{"formula": "(010)-oriented monoclinic S6Y5 surface", "sg": "C2/m, monoclinic", "case": "5.8 Å film", "xc": "DFT-LDA", "remark": "doubtful: it includes the strain energy of another functional's geometry", "surface energy γ [J/m²]": 1.8}